crystal; space group; system; functional; E − E(P2/c order, 0% unlike pairs) [meV/atom]
NaInW2O8; P2/c; P2/c order with 100% unlike pairs; PBEsol; 7.392